formula  space group  system  theory  γ_avg [J/m2]  mean direction-averaged surface stress (tensile positive) [N/m]
Al2CS(101) surface  I-42d, no. 122  terminated by a half layer of S, with Al beneath  r²SCAN  1.79  0.1
Zr4GeP  P4/mcc  (001) surface, ending in 4 Zr over GeP and, on the other side, ending in GeP over 4 Zr  r²SCAN  1.93  0.9